Calculations on the reaction AlCpI2* → AlI2* + (Cp)* on Al/Cu-terminated θ-CuAl2(101) with RPBE//rev-vdW-DF2 (remark: this method puts whole depositions too far uphill) yield a reaction energy (each species adsorbed separately) of 0.17 eV. With r2SCAN+rVV10//rev-vdW-DF2, we obtain for the dissociation step *CH3CCCHCCHCH → *CHCHCCHC + *CH3C on the (110) facet of CoSi2 terminated by both Co and Si (remark: not checked against measurements) a reaction energy (each species adsorbed separately) of -0.14 eV. Calculations on the etch step (*Si)SiI3 → *SiI + SiI2(g) (SiI2 leaving; once the site has reacted with 2 HI) on hydrogen-passivated Si(100)-2×1 surface with one hydrogen atom on each dimer atom (1.18 nm² surface cell) with HSE06-D3(BJ)//r2SCAN+rVV10 (remark: not checked against measurements; may include the relief of strain in an etched pit) yield a reaction energy (to the adsorbed products, before desorption) of 0.97 eV. With optB88-vdW//rev-vdW-DF2, we obtain for the reaction IrO(cod)* → IrO* + cod* on Ir(100) (cod: 1,5-cyclooctadiene) (remark: this method puts whole depositions too far uphill) a reaction energy (each species adsorbed separately) of -0.81 eV.